1. cubic carborundum (SiC) (F$\bar{4}$3m), Ge_C at the ESF on the (111) plane, net charge 0 e: r²SCAN Bader charge of Ge (on the site nearest the fault plane) -2.20 e, distance from Ge to its nearest atom (on the site nearest the fault plane) 2.166 Å, Bader charge of Ge (far from the fault) -2.19 e, distance from Ge to its nearest atom (far from the fault) 2.163 Å, relaxation volume (far from the fault) 16.7 Å³
2. zinc-blende SiGe (F-43m), interstitial F, an ordered alloy, charge -1: r²SCAN Bader charge of Ge (mean over 3 atoms 4.9 Å from the defect's centre) -0.38 e
3. cubic nickel monoaluminide (NiAl) (Pm$\bar{3}$m), substitutional Ge on the Ni sublattice at an anti-phase boundary on (112), R = 1/2[11$\bar{1}$]: r²SCAN Bader charge of Ge (on the site nearest the fault plane) -1.17 e, distance from Ge to its nearest atom (on the site nearest the fault plane) 2.365 Å, Bader charge of Ge (far from the fault) -1.65 e, distance from Ge to its nearest atom (far from the fault) 2.574 Å, relaxation volume (far from the fault) 7.3 Å³
4. diamond-cubic Ge (Fd-3m), interstitial F next to interstitial O, at the measured lattice, charge -1: r²SCAN Bader charge of Ge (one atom 1.5 Å from the defect's centre) 0.84 e, Bader charge of Ge (one atom 2.0 Å from the defect's centre) 0.59 e, Bader charge of Ge (one atom 2.8 Å from the defect's centre) 0.18 e, Bader charge of Ge (mean over 2 atoms 3.0 Å from the defect's centre) 0.03 e, Bader charge of Ge (one atom 3.5 Å from the defect's centre) 0.02 e, Bader charge of Ge (mean over 2 atoms 3.6 Å from the defect's centre) -0.01 e
5. GaAs (F-43m), Ge on Ga's site at the antiphase boundary on (110), after sliding sideways from the ideal structure, charge +1: r2SCAN (VASP) Bader charge of Ge (on the site nearest the fault plane) 0.3 e, shortest Ge-As distance (on the site nearest the fault plane) 2.456 Å, displacement of Ge off its site (on the site nearest the fault plane) 0.00 Å, Bader charge of Ge (far from the fault) 0.5 e, shortest Ge-As distance (far from the fault) 2.455 Å, displacement of Ge off its site (far from the fault) 0.00 Å
6. TaSi2 (P6222), Ge on Ta's site: r²SCAN Bader charge of Ge -0.13 e, magnetic moment of Ge 0.0 μB, relaxation volume 4.8 Å³, shortest Ge-Si distance 2.53 Å, shortest Ge-Ta distance 2.91 Å
7. hexagonal aluminium nitride (AlN) (P6$_3$mc), Ge_N at the (10$\bar{1}$0) IDB* inversion domain boundary, net charge -1 e: r²SCAN Bader charge of Ge (on the site nearest the fault plane) -2.88 e, distance from Ge to its nearest atom (on the site nearest the fault plane) 2.184 Å, Bader charge of Ge (far from the fault) -2.83 e, distance from Ge to its nearest atom (far from the fault) 2.195 Å
8. rutile germanium(IV) oxide (P4$_2$/mnm), H$_{\mathrm{i}}$–N$_{\mathrm{O}}$ pair, charge 0, atom: Ge with 5 O at 1.87 to 1.95 Å and 1 N at 1.92 Å, 1.9 Å from the defect: r²SCAN Bader charge of Ge (ground state) 2.52 e, change in the Bader charge of Ge (from the perfect crystal) -0.06 e
9. β-trisilicon tetranitride, point defect Ge$_{\mathrm{N}}$, charge +3, on the N site with 3 Si at 1.73 to 1.74 Å, atom: Ge with 6 N at 2.31 to 2.96 Å and 5 Si at 2.81 to 2.97 Å, part of the defect: r²SCAN (remark: the vacancy's electrons may be shared out unevenly) Bader charge of Ge (ground state) 0.95 e
10. cubic elemental silicon (Si) (Fd$\bar{3}$m), (111) cleavage through a layer of substitutional Ge on Si sites, 1.95 Ge atoms/nm² (1 per 4 primitive in-plane cells), charge-neutral supercell, cleavage plane between atomic layers 2.36 Å apart, Ge in the crystal prior to cleavage: r²SCAN Bader charge of Ge -0.42 e, shortest Ge-Si distance 2.386 Å, expansion normal to the sheet 0.02 Å
11. Ge on Ti's site in amorphous Ti42C17N41, mean over sites: r²SCAN (remark: a learned potential made the glass) Bader charge of Ge 1.60 e, Bader volume of Ge 10.2 Å³, magnetic moment of Ge 0.0 μB, distance from Ge to its nearest atom 1.86 Å
12. cubic cobalt disilicide (CoSi$_2$) (Fm$\bar{3}$m), point defect Ge$_{\mathrm{Si}}$: r²SCAN Bader charge of Ge 0.21 e, magnetic moment of Ge 0.0 μB, relaxation volume 2.8 Å³, shortest Ge-Co distance 2.34 Å, shortest Ge-Si distance 2.68 Å
13. hexagonal elemental ruthenium (Ru) (P6$_3$/mmc), Ge substituting for Ru at the I1 intrinsic stacking fault on (0001): r²SCAN Bader charge of Ge (on the site nearest the fault plane) 0.15 e, distance from Ge to its nearest atom (on the site nearest the fault plane) 2.679 Å, Bader charge of Ge (far from the fault) 0.18 e, distance from Ge to its nearest atom (far from the fault) 2.654 Å, relaxation volume (far from the fault) 0.9 Å³
14. MoSi2 (I4/mmm), Ge migration by the vacancy mechanism, on Si's site, paired with a vacancy of Si: r²SCAN Bader charge of Ge (at the transition state) -0.21 e, magnetic moment of Ge (at the transition state) 0.0 μB, relaxation volume (at the transition state) 1.7 Å³, shortest Ge-Si distance (at the transition state) 2.61 Å, shortest Ge-Mo distance (at the transition state) 2.62 Å
15. monoclinic zirconium(IV) oxide, Ge$_{\mathrm{Zr}}$–C$_{\mathrm{O}}$ pair, charge -2, on the O site with 4 Zr at 2.15 to 2.27 Å, atom: Ge with 3 O at 1.82 to 1.93 Å and 1 C at 1.90 Å, part of the defect: r²SCAN Bader charge of Ge (ground state) 2.04 e
16. cubic elemental rhodium (Rh) (Fm$\bar{3}$m), (111) cleavage through a layer of substitutional Ge on Rh sites, 4.0 Ge atoms/nm² (1 per 4 primitive in-plane cells), charge-neutral supercell, cleavage plane between atomic layers 2.19 Å apart, Ge in the crystal prior to cleavage: r²SCAN Bader charge of Ge 0.53 e, shortest Ge-Rh distance 2.685 Å, expansion normal to the sheet 0.03 Å